Simulation summary

the gas-phase reaction Pb(OEt)2 → PbH(OEt) + MeCHO by ωB97M(2)//PBE0-D3(BJ) (remark: not checked against measurements; the saddle lies below the separated products) => activation enthalpy at 298 K (one step) 111.8 kJ/mol
gas-phase reaction TiCl3(NEtMe) → TiCl3(NHMe) + C2H4 by CCSD(T)//PBE0-D3(BJ) (remark: not checked against measurements) => activation enthalpy at 298 K (one step) 295.5 kJ/mol
gas-phase reaction CH2CHCHCH2 → CH2CCCH2 + H2 by rev-vdW-DF2//PBE0-D3(BJ) (remark: the same calculation in ωB97M-V missed its lab check on main-group barriers) => activation enthalpy at 298 K (one step) 427.8 kJ/mol
gas-phase reaction SiH3(NHiPr) → SiH2 + iPrNH2 by ωB97M-V//PBE0-D3(BJ) (remark: not checked against measurements) => activation enthalpy at 298 K (one step) 285.9 kJ/mol, Gibbs energy of activation at 298 K and 1 bar (one step) 288 kJ/mol, Gibbs energy of activation at 500 K and 1 bar (one step) 289 kJ/mol, Gibbs energy of activation at 700 K and 1 bar (one step) 290 kJ/mol
gas-phase reaction Al(acac)3 + HF → AlF(acac)2 + Hacac, acac: acetylacetonato by r²SCAN-D4//PBE0-D3(BJ) (remark: not checked against measurements; the barrier from the reactants' complex may be much higher) => activation enthalpy at 298 K (one step, from separated reactants) 102.1 kJ/mol
gas-phase reaction Sc(nPr)3 → ScH(nPr)2 + propene by CCSD(T)//PBE0-D3(BJ) (remark: not checked against measurements; the saddle lies below the separated products) => activation enthalpy at 298 K (one step) 76.6 kJ/mol
gas-phase reaction CH2CHCHCCH2 → CH2CCHCCH + H2 by r²SCAN+rVV10//PBE0-D3(BJ) (remark: the same calculation in ωB97M-V missed its lab check on main-group barriers) => activation enthalpy at 298 K (one step) 328.7 kJ/mol
gas-phase reaction CH3CH2OH + cyclo[CH2SiH2CH2SiH2] → CH3CH2OSiH2CH2SiH2CH3, second reactant: a molecular model of a carbosilane ring of two Si; surface modeled: a low-k organosilicate by r²SCAN-D4//ωB97X-D3(BJ) (remark: not checked against measurements) => activation enthalpy at 298 K (from separated reactants, singlet path) 95.4 kJ/mol
protolytic cleavage of a ligand from IrF₆ by HN(CH₃)₂ yielding Ir(N(CH₃)₂)F₅ and HF in the gas phase by PW6B95-D3(BJ)//ωB97X-D3(BJ) (remark: the same calculation in ωB97M-V missed its lab check on activation energies; strong spin-orbit coupling is left out) => activation enthalpy at 298 K (from separated reactants, quartet path) 15.7 kJ/mol
gas-phase reaction CH3CH(CH3)NCHCH3 → CH3CHCH2 + CH3CHNH by RPBE//PBE0-D3(BJ) (remark: the same calculation in ωB97M-V missed its lab check on main-group barriers) => activation enthalpy at 298 K (one step) 237.3 kJ/mol
gas-phase reaction Mg(EtCp)2 + NH3 → Mg(EtCp)(NH2) + EtCpH by ωB97M-V//PBE0-D3(BJ) (remark: not checked against measurements; the saddle lies below the separated products; the barrier from the reactants' complex may be much higher) => activation enthalpy at 298 K (one step, from separated reactants) 69.6 kJ/mol, Gibbs energy of activation at 298 K and 1 bar (one step, from separated reactants) 112 kJ/mol, Gibbs energy of activation at 500 K and 1 bar (one step, from separated reactants) 141 kJ/mol, Gibbs energy of activation at 700 K and 1 bar (one step, from separated reactants) 170 kJ/mol
gas-phase reaction SiH2(NEt2)2 + HF → SiHF(NEt2)2 + H2 by CCSD(T)//PBE0-D3(BJ) (remark: not checked against measurements; the barrier from the reactants' complex may be much higher) => activation enthalpy at 298 K (one step, from separated reactants) 106.0 kJ/mol
the gas-phase reaction ZnMe(O2CH) → ZnHMe + CO2 by r²SCAN-D4//PBE0-D3(BJ) (remark: not checked against measurements) => activation enthalpy at 298 K (one step) 121.7 kJ/mol
the gas-phase reaction La(OMe)3 + NH3 → La(NH2)(OMe)2 + MeOH by CCSD(T)//ωB97M-V (remark: not checked against measurements; the saddle lies below the separated products; the reactants first form a complex; the barrier from the reactants' complex may be much higher) => activation enthalpy at 298 K (one step, from separated reactants) -12.2 kJ/mol
gas-phase reaction Rh(thd)(CO)2 + H2 → RhH(CO)2 + Hthd, thd: 2,2,6,6-tetramethyl-3,5-heptanedionato by ωB97M-V (remark: not checked against measurements; the saddle lies below the separated products; oxidative addition wasn't searched) => activation enthalpy at 298 K (one step, from separated reactants) 119.2 kJ/mol, Gibbs energy of activation at 298 K and 1 bar (one step, from separated reactants) 149 kJ/mol, Gibbs energy of activation at 500 K and 1 bar (one step, from separated reactants) 171 kJ/mol, Gibbs energy of activation at 700 K and 1 bar (one step, from separated reactants) 194 kJ/mol, activation entropy at 298 K and 1 bar (one step, from separated reactants) -100 J/(mol K)
gas-phase NH₃ activation by Pt(CH₂CHCH₂)₂ through oxidative addition to yield PtH(CH₂CHCH₂)₂(NH₂) by CCSD(T)//ωB97X-D3(BJ) (remark: the same calculation in ωB97M-V missed its lab check on activation energies; its basis overbinds saddles with such heavy atoms, so the barrier is probably too low) => activation enthalpy at 298 K (from separated reactants, singlet path) 169.1 kJ/mol